melt-quenched amorphous Fe<sub>0.39</sub>Co<sub>0.25</sub>P<sub>0.2</sub>B<sub>0.16</sub> by r2SCAN meta-GGA (remark: a learned potential made the glass) → harmonic phonon specific heat at 100 K 0.234 J/(g K), harmonic phonon specific heat at 150 K 0.339 J/(g K), harmonic phonon specific heat at 200 K 0.406 J/(g K), harmonic phonon specific heat at 250 K 0.449 J/(g K), harmonic phonon specific heat at 300 K 0.478 J/(g K), harmonic phonon specific heat at 400 K 0.511 J/(g K)
glassy ZrHfO<sub>x</sub> (Zr:Hf = 67:33) by r2SCAN+rVV10 (remark: a learned potential made the glass) → Cahill-Pohl minimum thermal conductivity at 300 K 1.0 W m-1 K-1, glass-limit thermal conductivity from Cahill's formula for T ≫ Θ<sub>D</sub> 1.2 W m-1 K-1, longitudinal elastic wave speed 5.48 km s⁻¹, shear wave velocity 2.77 km s⁻¹